DFT results

formula  space group  system  functional  remark  highest zone-center phonon [cm⁻¹]
CdZnTe2  R3m  -1% biaxial strain in the (0001) plane  PBEsol  without LO-TO splitting  179
CdHg4S5  I-4  -  PBEsol  without LO-TO splitting  283
AlBN2  P3m1  -  PBEsol  without LO-TO splitting  1019
Ni2GeSi  P4/nmm  -  PET-OMat-S (machine-learned potential)  without LO-TO splitting  406
PbSn2ZnSe4  P2/m  -  PET-OMat-S (machine-learned potential)  without LO-TO splitting  150
NbCo3Si4  R3  -  PET-OMat-S (machine-learned potential)  without LO-TO splitting  425
MgCdPd4Ga2  P4/mmm  -  PBEsol  without LO-TO splitting  289
CCl3F3Si  C2/m  at 6 GPa  PET-MAD-S 1.6+D3(BJ) (machine-learned potential)  without LO-TO splitting  1185
Ir2Pt2Ni3Al7  P4/mmm  -  PBEsol  without LO-TO splitting  413
cadmium pyroarsenate  P-1  -  MACE-MPA-0 (machine-learned potential)  without LO-TO splitting  868
CaGe4O9  C2  -  MACE-MPA-0 (machine-learned potential)  without LO-TO splitting  827
wolframite-type MgMoO4  P2/c  -  PET-MAD-S 1.6 (machine-learned potential)  without LO-TO splitting  873
InAlSbAs  Pmm2  -  PBEsol  without LO-TO splitting  323
Zn4Ag4Bi3Sb  I4mm  -  PBEsol  without LO-TO splitting  156
Ir3Ge4  R-3m  -  MACE-MPA-0 (machine-learned potential)  without LO-TO splitting  218
In6N5As  P31m  -  GFN1-xTB (tight binding)  without LO-TO splitting  433
Sr3Mg4Y  P4/mmm  -  PBEsol  without LO-TO splitting  197
Sc2FeGa4Ge2  I4/mmm  -  MACE-MPA-0 (machine-learned potential)  without LO-TO splitting  274
InAlSb2  R3m  +1% biaxial strain in the (0001) plane  rev-vdW-DF2  without LO-TO splitting  295
InSiO  R-3m  -  MACE-MPA-0 (machine-learned potential)  without LO-TO splitting  389
RbKNaBi  P63mc  -  LDA  without LO-TO splitting  147
CuAlF4  P-43m  -  LDA  without LO-TO splitting  790
LaAu4In2  I4/mmm  -  PET-MAD-S 1.6 (machine-learned potential)  without LO-TO splitting  200
HfV2TiN2  Pm  -  SevenNet-l3i5 (machine-learned potential)  doubtful: it relaxed to a cell whose proportions differ from the given one's by over 8%; without LO-TO splitting  524